DFT results

DFT (LDA) predicts that a bilayer of α-In2Se3-type In2Te3 (fourfold side up) on α-In2Se3-type In2Te3 (fourfold side down) in AbBcA AcBbA stacking (sites lettered from the bottom, anions in capitals) (remark: not checked against measurements; a layer's own planes slip at some shifts, so it may keep its form only by symmetry) has a relative energy ΔE (reference: AbBcA BaCcB stacking) of 151.03 meV per unit cell and an interlayer separation measured between the facing planes of atoms of 3.990 Å.
r2SCAN+rVV10 predicts that a bilayer of α-In2Se3-type In2S3 (fourfold side up) on α-In2Se3-type In2S3 (fourfold side down) midway between AbBcA BaCcB and AbBcA CbAaC stacking (+2% equibiaxial strain, bottom-up stacking notation, uppercase anions) (remark: not checked against measurements) has a relative energy ΔE (reference: AbBcA BaCcB stacking) of 25.18 meV per unit cell and an interlayer separation measured between the facing planes of atoms of 3.102 Å.